First-principles data

Crystal & Space group & Case & Method & Remark & Result & experiment \\
\hline
intermetallic MgHfPd2 & Fm-3m & (111) biaxial strain, ε_∥ = +3%, ε_⊥ = 0 & HSE06 & without LO-TO splitting & highest zone-center phonon 249 cm⁻¹ & - \\
normal spinel Mg2SnO4 & Fd-3m & - & PBEsol & - & formation energy -2.4 eV per atom & - \\
YTeO & Cmce & - & SevenNet-l3i5 (machine-learned potential) & without LO-TO splitting & highest zone-center phonon 419 cm⁻¹ & - \\
intermetallic LiMoOsGa & F-43m & constrained to the LiMoOsAl lattice & HSE06 & - & density of states within about 0.2 eV of the Fermi level 0.041 states/eV per atom & - \\
PbSnSSe & R3m & - & r2SCAN+rVV10 & doubtful: the gap is so narrow that the bands may be crossed or inverted & calculated band gap 0.1 eV & - \\
intermetallic Ti3Ag & Pm-3n & - & HSE06 & without LO-TO splitting & highest zone-center phonon 309 cm⁻¹ & - \\
33R-SiC & - & (11-20) biaxial strain, ε_∥ = +1%, ε_⊥ = 0 & PBEsol & - & lowest optical phonon at the zone centre (negative if imaginary) 81.10 cm⁻¹; mean electronic relative permittivity 7.240; long-wavelength refractive index (mean over directions) 2.691 & unstrained SiC (3C, F-43m): electronic permittivity 6.52; unstrained SiC (moissanite, P63mc): refractive index 2.69 (single crystal) \\
CaPdO3 & P6322 & - & LDA & doubtful & hole mass (harmonic mean over directions) 2.795 m_e & - \\